Computed values

Ni₉N (Cmmm, no. 65) by DFT (r2SCAN) -> ρ 7.91 g cm⁻³, signed distance to the hull of all other phases (positive above) 50 meV per atom, cohesive energy Ec 4.62 eV per atom, density of states at the Fermi level 1.03 per eV per atom
SrV₃NSe₄ (C2/m, no. 12) by DFT (r2SCAN) -> atomic volume 20.4 Å³ per atom